DFT results

| compound | case | theory | remark | result |
|---|---|---|---|---|
| α-aluminum(III) oxide | nearest-neighbor Mg<sub>Al</sub>–F<sub>O</sub> pair, defect charge -1, electron spin 1/2, point symmetry ~C1 | HSE06 | this charge is never the stable one | N↑ − N↓ summed over all Al atoms 0.45 electrons; N↑ − N↓ summed over all F atoms 0.16 electrons; N↑ − N↓ summed over all Mg atoms 0.05 electrons; N↑ − N↓ summed over all O atoms 0.34 electrons |
| slab model of the tetragonal Hf<sub>0.5</sub>Zr<sub>0.5</sub>O<sub>2</sub> (101) surface (P42/nmc, free-standing, 6 cation layers) | indexed on a 3.6 × 3.6 × 5.2 Å cell, Hf and Zr in alternate planes, bare, doped with 1 La for Hf and 1 F for O per 45 Å² cell, dopants in the outermost cation layer | r2SCAN on r2SCAN+rVV10 geometries | the same calculation in r2SCAN+rVV10 missed its lab check; the doped film is only metastable; the doped film is only metastable with the dopants in the middle | La segregation energy with respect to the middle of the slab (negative values favour segregation) -2.030 eV per La |
| hydroxylated anatase TiO<sub>2</sub>(001) surface with a terminal OH density of 4.7 nm⁻² | reaction O-Ti(OtBu)3* + H2O → O-Ti(OH)(OtBu)2* + tBuOH (co-reactant's ligand exchange; following O-H* + Ti(OtBu)4 → O-Ti(OtBu)3* + tBuOH; the grafted Ti is bonded to one O and one OH of the surface), A = 1.28 nm² per surface cell | r2SCAN+rVV10 | this method missed its lab check on barriers; the path ends above the lowest product, and the step's own rise may be far lower | overall kinetic barrier for reaction and desorption (largest cumulative climb between any state and a later one) 1.18 eV |
| rhombohedral barium metatitanate | point defect Se<sub>O</sub>, Δμ<sub>i</sub> = 0 for all elements, relative to the elemental phases | rev-vdW-DF2 with HSE06 band edges | not checked against measurements | formation energy (E<sub>F</sub> = E<sub>g</sub>/2) 5.68 eV; preferred defect charge q with the electron chemical potential at mid-gap 0.00 e |
| interstitial H near the interface of HfO2 on In-terminated InAs(001) | 6.2 Å into the InAs from interface 1, the upper cation-terminated (001) face of InAs against HfO2, bonded to 1 As at charge +1, bonded to 1 In at charge -1 | HSE06 | one site in one model; one charge is only metastable; its depth differs with its charge; this method missed its lab check; includes rebonding | mass-weighted structural difference between the equilibrium geometries in charge states +1 and -1 12.6 amu^½ Å |
| single Hf atom on S-deficient freestanding monolayer 1T-HfS<sub>2</sub>, with a closest pair of S atoms removed from the top and bottom surfaces | - | RPBE on r2SCAN+rVV10 geometries | the same calculation in r2SCAN+rVV10 missed its lab check | E<sub>TS</sub> − E<sub>free</sub> atom for penetration through the sheet -3.01 eV; energy relative to an adatom on the pristine sheet at the transition state for passing through 1.18 eV |
| antipolar orthorhombic Pbca ZrO<sub>2</sub> with cation fractions of 6.25% lanthanum and 3.12% molybdenum | 0 GPa, Zr<sub>29</sub>La<sub>2</sub>MoO<sub>64</sub> quasirandom supercell, single configuration | HSE06 on r2SCAN+rVV10 geometries | not checked against measurements | energy referenced to the polar Pca21 structure -3.9 meV per formula unit |
| baddeleyite-type hafnium(IV) oxide | nearest-neighbor W<sub>Hf</sub>–Ba<sub>Hf</sub> pair, charge -2, spin 1, about C1 symmetry, nucleus: Hf with 7 O at 2.05 to 2.25 Å, 3.46 Å from the atom with the most spin | r2SCAN on HSE06 geometries | hardly checked against measurements for such a metal; the isotropic part lacks core polarization | ¹⁷⁷Hf isotropic hyperfine parameter a<sub>iso</sub> 4.84 MHz; ¹⁷⁷Hf anisotropic hyperfine parameter b (A∥ = a + 2b) 0.19 MHz |